La on Hf's site next to W on Hf's site in monoclinic HfO2 (P21/c) (charge 0, spin 1/2, about C1 symmetry, nucleus: Hf with 7 O at 2.04 to 2.22 Å, 3.38 Å from the atom with the most spin) was studied in PBEsol on HSE06 geometries, where its site spin magnetisation (Voronoi-cell integration) equals 0.010 electrons.
A F–vacancy defect pair (F_O–Vac_O) in zircon-type HfSiO4 (charge 0, spin 1/2, about Cs symmetry, nucleus: F with 2 Hf at 2.06 to 2.27 Å and 1 Si at 2.35 Å, part of the defect, 2.35 Å from the atom with the most spin) was studied in HSE06 hybrid DFT (remark: this charge is never the stable one), where its site spin magnetisation (Voronoi-cell integration) equals 0.064 electrons, its s-orbital spin population in the atom's PAW sphere equals 0.005 electrons and its net p-electron spin within the atom's projector augmented-wave sphere equals 0.021 electrons.
Within DD-PBE0 on HSE06 geometries, the C–vacancy pair (C_Ge–Vac_Ge) in diamond-cubic Ge (at the measured lattice, charge -3, spin 1/2, about Cs symmetry, nucleus: Ge with 4 Ge at 2.45 to 2.49 Å, 3.54 Å from the atom with the most spin, mean of 2 alike) is found to have a site spin magnetisation (Voronoi-cell integration) of 0.039 electrons.
Within r2SCAN on HSE06 geometries, B on Si's site next to C on Si's site in 3C-SiC (F-43m) (3C polytype, charge 0, spin 1/2, about Cs symmetry, nucleus: Si with 4 C at 1.88 to 1.92 Å, 4.32 Å from the atom with the most spin) is found to have a site spin magnetisation (Voronoi-cell integration) of 0.010 electrons.
A Cd–Mg defect pair (Cd_Ga–Mg_Ga) in zinc blende GaP (#216) (charge -1, spin 1/2, about Cs symmetry, nucleus: P with 4 Ga at 2.36 to 2.37 Å, 7.72 Å from the atom with the most spin) was studied in HSE06 hybrid DFT, where its site spin magnetisation (Voronoi-cell integration) equals 0.031 electrons, its s-orbital spin population in the atom's PAW sphere equals 0.001 electrons and its net p-electron spin within the atom's projector augmented-wave sphere equals 0.020 electrons.
An Al–Fe defect pair (Al_Ga–Fe_Ga) in wurtzite GaN (#186) (charge 0, spin 5/2, about C1 symmetry, nucleus: Fe with 4 N at 1.96 to 1.97 Å, part of the defect and with the most spin) was studied in PBEsol on HSE06 geometries, where its site spin magnetisation (Voronoi-cell integration) equals 3.830 electrons.
A Rh dopant on a Ga site (Rh_Ga) in β-Ga2O3 (charge +2, spin 1, on the Ga site with 6 O at a mean 2.00 Å, about Cs symmetry, nucleus: Rh with 6 O at 1.91 to 2.01 Å, part of the defect and with the most spin) was studied in HSE06 hybrid DFT, where its site spin magnetisation (Voronoi-cell integration) equals 1.079 electrons, its s-orbital spin population in the atom's PAW sphere equals 0.003 electrons, its net p-electron spin within the atom's projector augmented-wave sphere equals 0.001 electrons and its d-orbital spin population in the atom's PAW sphere equals 1.073 electrons.
Within HSE06 hybrid DFT, Zn on La's site in hexagonal La2O3 (P-3m1) (charge -2, spin 1/2, about Cs symmetry, nucleus: La with 7 O at 2.38 to 2.82 Å, 3.73 Å from the atom with the most spin, mean of 3 alike) (remark: this charge is never the stable one) is found to have a site spin magnetisation (Voronoi-cell integration) of 0.036 electrons, a s-orbital spin population in the atom's PAW sphere of 0.001 electrons, a net p-electron spin within the atom's projector augmented-wave sphere of 0.002 electrons, a d-orbital spin population in the atom's PAW sphere of 0.010 electrons and a N_f↑ − N_f↓ in the atom's PAW sphere of 0.003 electrons.
Au on Si's site next to Bi on Si's site in diamond cubic Si (Fd-3m) (charge +1, spin 3/2, about C3v symmetry, nucleus: Au with 3 Si at 2.41 Å and 1 Bi at 2.75 Å, part of the defect and with the most spin) was studied in DD-PBE0 on HSE06 geometries (remark: the ground state is unsure), where its site spin magnetisation (Voronoi-cell integration) equals 0.424 electrons.
Within r2SCAN on HSE06 geometries, an Al–Ta defect pair (Al_Zr–Ta_Zr) in monoclinic ZrO2 (#14) (charge +1, spin 1/2, about C1 symmetry, nucleus: Ta with 7 O at 1.95 to 2.26 Å, part of the defect, 4.04 Å from the atom with the most spin) (remark: a lower, rearranged state exists) is found to have a site spin magnetisation (Voronoi-cell integration) of -0.001 electrons.
A Sc–Ti defect pair (Sc_Hf–Ti_Hf) in ordered Hf0.5Zr0.5O2 (#7) (polar orthorhombic phase, Hf and Zr in alternate (001) planes, charge 0, spin 1/2, about C1 symmetry, nucleus: Hf with 7 O at 2.02 to 2.41 Å, 4.68 Å from the atom with the most spin) was studied in DD-PBE0 on HSE06 geometries (remark: a lower, rearranged state exists), where its site spin magnetisation (Voronoi-cell integration) equals 0.001 electrons.
Within HSE06 hybrid DFT, a S–Sn defect pair (S_O–Sn_Si) in α-quartz SiO2 (#154) (charge +1, spin 1/2, about C1 symmetry, nucleus: Si with 3 O at 1.58 to 1.59 Å and 1 S at 2.17 Å, 2.17 Å from the atom with the most spin) is found to have a site spin magnetisation (Voronoi-cell integration) of -0.001 electrons, a s-orbital spin population in the atom's PAW sphere of -0.002 electrons, a net p-electron spin within the atom's projector augmented-wave sphere of -0.006 electrons and a d-orbital spin population in the atom's PAW sphere of -0.001 electrons.